formula; symmetry; system; method; remark; result
Zr3Zn; I4/mmm; -; r2SCAN+SOC; -; "density of states within about 0.2 eV of the Fermi level 0.673 states/eV per atom; mean Fermi velocity 3.240 10⁵ m/s"
TiNbCoSi2 (titanium niobium cobalt silicide); I-4m2; at 7.5 GPa; hybrid DFT (HSE06); -; "density of states within about 0.2 eV of the Fermi level 0.420 states/eV per atom; spin polarisation near the Fermi level 29.55 %; largest spin moment on one atom 1.880 μB"
HfTiVN3 (hafnium titanium vanadium nitride); P3m1; biaxially strained by +0.8% in the (0001) plane; hybrid DFT (HSE06); -; "density of states within about 0.2 eV of the Fermi level 0.368 states/eV per atom; energy relative to the unstrained cell 1.977 meV/atom; mean in-plane stress, positive in tension 3.976 GPa"
intermetallic MoPt2Zn; P4/mmm; at the lattice parameters of MoRh2Zn; LDA (VWN); -; "density of states within about 0.2 eV of the Fermi level 0.630 states/eV per atom; mean Fermi velocity 4.010 10⁵ m/s"
V3B4 (vanadium boride); Immm; uniaxial [100] strain of -1%; HISS; -; "density of states within about 0.2 eV of the Fermi level 0.263 states/eV per atom; energy relative to the unstrained cell 1.808 meV/atom; uniaxial stress, positive in tension -7.087 GPa"
CSi6Sn3; Imm2; biaxially strained by +2% in the (001) plane; HSE12s; -; "density of states within about 0.2 eV of the Fermi level 0.093 states/eV per atom; energy relative to the unstrained cell 7.716 meV/atom; mean in-plane stress, positive in tension 2.858 GPa"
intermetallic Ti6PtSn; Pm-3; -; WC; -; density of states within about 0.2 eV of the Fermi level 1.137 states/eV per atom
intermetallic ZrTiFe4; F-43m; -; AM05+SOC; doubtful; "density of states within about 0.2 eV of the Fermi level 0.877 states/eV per atom; largest spin moment on one atom 1.920 μB; largest orbital moment on one atom, in size 0.046 μB"
W6AlGe; Pm-3; -; r2SCAN+SOC; -; density of states within about 0.2 eV of the Fermi level 0.434 states/eV per atom
intermetallic Pd3Ga2; I4/mmm; -; SCAN+rVV10; -; density of states within about 0.2 eV of the Fermi level 0.309 states/eV per atom
intermetallic TaVTi4Ga2; I4/mmm; -; DFT (r2SCAN); -; "density of states within about 0.2 eV of the Fermi level 0.946 states/eV per atom; spin polarisation near the Fermi level -5.22 %; largest spin moment on one atom 1.952 μB"
W2TiAl; P42/mmc; -; TM; -; density of states within about 0.2 eV of the Fermi level 1.063 states/eV per atom
intermetallic TiPt8; I4/mmm; -; WC; -; density of states within about 0.2 eV of the Fermi level 0.924 states/eV per atom
Y4Al2O (yttrium aluminum oxide); I4/mmm; -; DFT (LDA); doubtful: the average over energy may be far from the value at the Fermi level itself, and can even change the other way; density of states within about 0.2 eV of the Fermi level 0.619 states/eV per atom
AsMo3P2; P-6m2; at the lattice parameters of Ta3AsP2; DFT-PBEsol; -; "density of states within about 0.2 eV of the Fermi level 0.492 states/eV per atom; Drude plasma energy (mean over directions) 4.942 eV; Drude plasma energy (in the basal plane) 4.657 eV; Drude plasma energy (along c) 5.468 eV; resistivity times mean free path, ρλ (mean over directions) 11.72 10⁻¹⁶ Ω m²; resistivity times mean free path, ρλ (in the basal plane) 12.90 10⁻¹⁶ Ω m²"
intermetallic AgZnBi; C2/m; -; N12; doubtful; density of states within about 0.2 eV of the Fermi level 0.270 states/eV per atom